Calculated properties

Compound; Space group; Case; Theory; Remark; Result
orthorhombic Pt₂CoPdNi₁₂; Fmm2, #42; -; r2SCAN meta-GGA; -; volume 11.6 Å³ per atom
tetragonal MgMn₂Rh₃ (110); P4/mmm, #123; 8.5 Å thick layer; PBEsol+DMFT; -; "largest lasting moment of a d shell in the paramagnet 4.038 μB; largest instantaneous moment of a d shell 4.128 μB"
hexagonal perovskite Ba₅Nb₄O₁₅; -; substitutional cobalt impurity at the niobium site (Co_Nb) (3-fold site), sublattice concentration 1/4; DFT (PBEsol); -; "net spin moment of the cell 2 μB; largest spin moment on one atom 1.103 μB"
tetragonal AgBiOSe; P4/nmm, #129; neutral bismuth vacancy (V_Bi), 32-atom supercell, referenced to the pure elements; r2SCAN+D3(BJ)+SOC; -; formation energy 2.99 eV
hexagonal ZnMoN₂ (112̄0); P6₃/mmc, #194; 5.8 Å thick layer; r2SCAN meta-GGA; -; electron affinity 3.80 eV
tetragonal UAsSb; P4/nmm, #129; neutral antimony vacancy (V_Sb), 24-atom supercell, referenced to the pure elements; SOGGA11; doubtful: it includes the strain energy of another functional's geometry; formation energy 1.01 eV
Cu2AgSn3Sb3; R3; -; r2SCAN+rVV10; -; volume 23.5 Å³ per atom
tetragonal Sc₂SnO₂; I4/mmm, #139; -; DFT-LDA; -; "elastic constant C33 128.4 GPa; elastic constant C44 14.93 GPa; Poisson's ratio (Hill average) 0.318"
tetragonal Rb₂HfClBr₅; I4mm, #107; substitutional selenium impurity at the bromine site (Se_Br) (5-fold site), sublattice concentration 1/20; r2SCAN+rVV10; -; calculated gap between filled and empty levels 1.135 eV
cubic Ti₆TeSe; Pm3̄, #200; -; PET-OMat-S (machine-learned potential); -; "shear modulus (Hill average) 32.68 GPa; Young's modulus (Hill average) 88.48 GPa; highest zone-centre vibration of the computed cell 281.6 cm⁻¹; energy of mixing from Ti3Te and Ti3Se in the Pm-3n structure 15.66 meV/atom; Poisson's ratio (Hill average) 0.354; longitudinal speed of sound in a polycrystal 4.863 km/s"
Hf3Ta2S5Se5; P3m1; neutral Hf vacancy (next to 3 S and 3 Se), 45-atom cell; HSE06+D3(BJ); -; density of states within about 0.4 eV of the Fermi level 0.277 states/eV per atom
CuPtCo2O4; P2/m; -; PET-OMAD-S (machine-learned potential); -; energy of mixing from PtCoO2 and CuCoO2 in the R-3m structure 9.531 meV/atom
Ta2Se; P4/nmm; sheet, 1 layer; SevenNet-l3i5 (machine-learned potential); doubtful: it includes the strain energy of another functional's geometry; formation energy -0.45 eV per atom
Mn5Si; P-62m; neutral Si-on-Mn antisite (next to 9 Mn and 3 Si), 36-atom cell; PBEsol+DMFT; -; "largest lasting moment of a d shell in the paramagnet 0.803 μB; largest instantaneous moment of a d shell 2.135 μB"
hexagonal LaTa₆Sn₆; P6/mmm, #191; neutral interstitial lanthanum (Laᵢ), cell size N_atoms = 26; HSE12; -; density of states within about 0.4 eV of the Fermi level 0.302 states/eV per atom
rhombohedral CrCl₃; R3̄, #148; 2D sheet, 1-layer; r2SCAN+rVV10; doubtful; electron effective mass 3.21 electron masses
orthorhombic YScO₃ (001); Pnma, #62; 8.1 Å thick layer; r2SCAN meta-GGA; -; electron affinity 1.93 eV
hexagonal MnFe₆Ge; P6̄m2, #187; substitutional chromium impurity at the iron site (Cr_Fe) (site 2 of 2), sublattice concentration 1/18; PET-OMat-S (machine-learned potential); -; substitution energy 0.22 eV
ScZrRuIn; P4mm; (110) surface, 11.4 Å film; r2SCAN meta-GGA; -; work function 4.16 eV
monoclinic BaSnS₃; C2/m, #12; -; mTASK; -; electron effective mass 0.64 electron masses
tetragonal Sr₂TiPd₃As₄; P4̄m2, #115; substitutional barium impurity at the strontium site (Ba_Sr), x_Ba = 10%; WC; -; density of states within about 0.4 eV of the Fermi level 0.471 states/eV per atom
Ti13Mo13Si2C24; R3; close pair; HISS; doubtful: it includes the strain energy of another functional's geometry; interaction energy of the pair (negative for attraction) -3.569 eV
monoclinic Rb₄PtAsP; C2/m, #12; -; MACE-MPA-0 (machine-learned potential); -; formation energy -0.38 eV per atom
monoclinic ZnCd₃Ta₂N₆; C2/m, #12; -; PET-OMAD-S (machine-learned potential); -; highest zone-centre vibration of the computed cell 671.3 cm⁻¹